DFT results

HZO in Pc, #7, pair made of La replacing Hf and Y replacing Hf, polar orthorhombic phase, Hf and Zr in alternate (001) planes, charge -1, spin 1/2, about C1 symmetry, nucleus: Zr with 7 O at 2.04 to 2.30 Å, 4.04 Å from the atom with the most spin / r²SCAN on HSE06 geometries (remark: this charge is never the stable one) / ⁹¹Zr quadrupole coupling constant C<sub>Q</sub>: 22.6 MHz / integrated spin magnetization in the atom's Voronoi volume: 0.008 electrons
monoclinic zirconia in P2<sub>1</sub>/c, #14, pair made of Ga replacing Zr and Ta replacing Zr, charge -1, spin 1/2, about C1 symmetry, nucleus: Zr with 7 O at 2.04 to 2.28 Å, 3.42 Å from the atom with the most spin / DD-PBE0 on HSE06 geometries (remark: not checked against measurements) / ⁹¹Zr quadrupole coupling constant C<sub>Q</sub>: -21.9 MHz